First-principles data

* interstitial hydrogen near the interface of amorphous SiO2 on (010) β-Ga2O3, 1.6 Å into the amorphous SiO2 from interface 2, bonded to 1 O at charge +1, bonded to 1 Ga at charge -1: HISS (remark: one site in one model; its depth differs with its charge; the same calculation in HSE06 missed its lab check) charge transition level (CTL) +1/-1 with the β-Ga2O3 VBM set to zero 4.43 eV
* C on O's site near the interface of amorphous Al2O3 on β-Ga2O3(-201), 3.4 Å into the β-Ga2O3 from interface 1: r²SCAN (remark: one site in one model; includes a wider rearrangement of the stack; an unsure charge correction; its depth differs with its charge; the same calculation in HSE06 missed its lab check) charge transition level (CTL) +4/+2 with the β-Ga2O3 VBM set to zero 1.81 eV